{"compound": "Sr2Mg2Mn2Ge3", "space_group": "I4mm, No. 107", "method": "r2SCAN meta-GGA", "largest altermagnetic splitting [eV]": 0.34, "mean altermagnetic splitting [eV]": 0.084, "lead of the best altermagnetic order over the best other [meV per magnetic atom]": 0.0}
{"compound": "Li3Co2SbO6", "space_group": "Fddd, No. 70", "method": "r²SCAN+U", "largest altermagnetic splitting [eV]": 0.19, "mean altermagnetic splitting [eV]": 0.030, "lead of the best altermagnetic order over the best other [meV per magnetic atom]": 3.8}
{"compound": "Cu2CrO5", "space_group": "C2/c", "method": "r²SCAN+U", "largest altermagnetic splitting [eV]": 0.33, "mean altermagnetic splitting [eV]": 0.078}
{"compound": "TlBa4Cu3O8", "space_group": "P4/mnc", "method": "r2SCAN meta-GGA", "largest altermagnetic splitting [eV]": 0.12, "mean altermagnetic splitting [eV]": 0.014, "lead of the best altermagnetic order over the best other [meV per magnetic atom]": 9.7}
{"compound": "Co2(AsO4)Cl", "space_group": "I4_1/amd, No. 141", "method": "r²SCAN+U", "largest altermagnetic splitting [eV]": 0.24, "mean altermagnetic splitting [eV]": 0.052, "lead of the best altermagnetic order over the best other [meV per magnetic atom]": 2.2}
{"compound": "CsCr2F6", "space_group": "P2_12_12_1, No. 19", "method": "r²SCAN+rVV10", "largest altermagnetic splitting [eV]": 0.01, "mean altermagnetic splitting [eV]": 0.002, "lead of the best altermagnetic order over the best other [meV per magnetic atom]": 0.0}
{"compound": "CoCrVO5", "space_group": "C2/c, No. 15", "method": "r²SCAN+U", "largest altermagnetic splitting [eV]": 0.37, "mean altermagnetic splitting [eV]": 0.063, "lead of the best altermagnetic order over the best other [meV per magnetic atom]": 7.5}
{"compound": "CuFe2O2F4", "space_group": "P4_2/mnm, No. 136", "method": "r2SCAN meta-GGA", "largest altermagnetic splitting [eV]": 0.45, "mean altermagnetic splitting [eV]": 0.058, "lead of the best altermagnetic order over the best other [meV per magnetic atom]": 19.7}
{"compound": "AgF2", "space_group": "Cmce, No. 64", "method": "r2SCAN meta-GGA", "largest altermagnetic splitting [eV]": 0.17, "mean altermagnetic splitting [eV]": 0.040, "lead of the best altermagnetic order over the best other [meV per magnetic atom]": 0.6}
{"compound": "CoF3", "space_group": "I4_1/a, No. 88", "method": "r²SCAN+U", "largest altermagnetic splitting [eV]": 0.27, "mean altermagnetic splitting [eV]": 0.057, "lead of the best altermagnetic order over the best other [meV per magnetic atom]": 7.5}
{"compound": "CuSO4", "space_group": "C2/c, No. 15", "method": "r2SCAN meta-GGA", "largest altermagnetic splitting [eV]": 0.18, "mean altermagnetic splitting [eV]": 0.044, "lead of the best altermagnetic order over the best other [meV per magnetic atom]": 1.0}
{"compound": "Co2SnS4", "space_group": "I-42m, No. 121", "method": "r2SCAN meta-GGA", "largest altermagnetic splitting [eV]": 0.13, "lead of the best altermagnetic order over the best other [meV per magnetic atom]": 14.7}
{"compound": "TlCrO3", "space_group": "Pnma", "method": "r2SCAN meta-GGA", "largest altermagnetic splitting [eV]": 0.09, "mean altermagnetic splitting [eV]": 0.017, "lead of the best altermagnetic order over the best other [meV per magnetic atom]": 4.7}
{"compound": "Co2O(SO4)", "space_group": "I4_1/amd, No. 141", "method": "r²SCAN+U", "largest altermagnetic splitting [eV]": 0.22, "mean altermagnetic splitting [eV]": 0.048, "lead of the best altermagnetic order over the best other [meV per magnetic atom]": 0.8}
{"compound": "BaNiO2", "space_group": "Fdd2, No. 43", "method": "r2SCAN meta-GGA", "largest altermagnetic splitting [eV]": 0.31, "mean altermagnetic splitting [eV]": 0.052, "lead of the best altermagnetic order over the best other [meV per magnetic atom]": 6.0}
{"compound": "Mn2BrCl3", "space_group": "P2_1, No. 4", "method": "r²SCAN+U", "largest altermagnetic splitting [eV]": 0.29, "mean altermagnetic splitting [eV]": 0.066, "lead of the best altermagnetic order over the best other [meV per magnetic atom]": 12.4}
{"compound": "NiTiO3", "space_group": "R3c", "method": "r²SCAN+U", "largest altermagnetic splitting [eV]": 0.19, "lead of the best altermagnetic order over the best other [meV per magnetic atom]": 2.5}
{"compound": "Ni2CrO5", "space_group": "I4_1/amd, No. 141", "method": "r²SCAN+U", "largest altermagnetic splitting [eV]": 0.29, "mean altermagnetic splitting [eV]": 0.065, "lead of the best altermagnetic order over the best other [meV per magnetic atom]": 23.0}
{"compound": "Li3NiO3", "space_group": "P42/mnm", "method": "r2SCAN meta-GGA", "largest altermagnetic splitting [eV]": 0.10, "mean altermagnetic splitting [eV]": 0.011, "lead of the best altermagnetic order over the best other [meV per magnetic atom]": 0.0}
{"compound": "TlMnCl3", "space_group": "Pnma, No. 62", "method": "r²SCAN+U+rVV10", "largest altermagnetic splitting [eV]": 0.13, "mean altermagnetic splitting [eV]": 0.009, "lead of the best altermagnetic order over the best other [meV per magnetic atom]": 0.0}
{"compound": "MoBr3", "space_group": "P6_3/mcm, No. 193", "method": "r²SCAN+rVV10", "largest altermagnetic splitting [eV]": 0.07, "lead of the best altermagnetic order over the best other [meV per magnetic atom]": 0.0}
{"compound": "MnCl2", "space_group": "Pnnm, No. 58", "method": "r²SCAN+U+rVV10", "largest altermagnetic splitting [eV]": 0.39, "mean altermagnetic splitting [eV]": 0.089, "lead of the best altermagnetic order over the best other [meV per magnetic atom]": 14.5}
{"compound": "PbVO3", "space_group": "Pnma, No. 62", "method": "r²SCAN+U", "largest altermagnetic splitting [eV]": 0.05, "mean altermagnetic splitting [eV]": 0.008, "lead of the best altermagnetic order over the best other [meV per magnetic atom]": 10.8}
{"compound": "NaCoO2", "space_group": "Pna2_1, No. 33", "method": "r2SCAN meta-GGA", "largest altermagnetic splitting [eV]": 0.09, "mean altermagnetic splitting [eV]": 0.022, "lead of the best altermagnetic order over the best other [meV per magnetic atom]": 115.8}
{"compound": "TiCl3", "space_group": "Fddd, No. 70", "method": "r²SCAN+U+rVV10", "largest altermagnetic splitting [eV]": 0.08, "mean altermagnetic splitting [eV]": 0.024, "lead of the best altermagnetic order over the best other [meV per magnetic atom]": 0.4}
{"compound": "Li2ReO3", "space_group": "R-3c", "method": "r2SCAN meta-GGA", "largest altermagnetic splitting [eV]": 0.23, "mean altermagnetic splitting [eV]": 0.038, "lead of the best altermagnetic order over the best other [meV per magnetic atom]": 82.6}
{"compound": "CrTcSbO6", "space_group": "P-421m", "method": "r²SCAN+U", "largest altermagnetic splitting [eV]": 0.14, "mean altermagnetic splitting [eV]": 0.025, "lead of the best altermagnetic order over the best other [meV per magnetic atom]": 24.3}
{"compound": "KMnBr3", "space_group": "Pnma, No. 62", "method": "r²SCAN+U+rVV10", "largest altermagnetic splitting [eV]": 0.07, "mean altermagnetic splitting [eV]": 0.005, "lead of the best altermagnetic order over the best other [meV per magnetic atom]": 0.0}
{"compound": "CrTcF8", "space_group": "C2/c, No. 15", "method": "r2SCAN meta-GGA", "largest altermagnetic splitting [eV]": 0.16, "mean altermagnetic splitting [eV]": 0.028, "lead of the best altermagnetic order over the best other [meV per magnetic atom]": 4.4}
{"compound": "LiTiCl3", "space_group": "C222, No. 21", "method": "r²SCAN+U+rVV10", "largest altermagnetic splitting [eV]": 0.05, "mean altermagnetic splitting [eV]": 0.008, "lead of the best altermagnetic order over the best other [meV per magnetic atom]": 0.2}
{"compound": "LiCoPdF6", "space_group": "P4_2nm, No. 102", "method": "r2SCAN meta-GGA", "largest altermagnetic splitting [eV]": 0.21, "mean altermagnetic splitting [eV]": 0.038, "lead of the best altermagnetic order over the best other [meV per magnetic atom]": 0.0}
{"compound": "Mn2OCl2", "space_group": "Fddd, No. 70", "method": "r²SCAN+U+rVV10", "largest altermagnetic splitting [eV]": 0.31, "mean altermagnetic splitting [eV]": 0.088, "lead of the best altermagnetic order over the best other [meV per magnetic atom]": 0.7}